First-principles data

AlCl(NH2)2 → Al(NH2)2 + Cl (gas phase)
functional: ωB97M-V//ωB97X-D3(BJ)
remark: not checked against measurements
energy required to break the bond at T = 0 K: 5.36 eV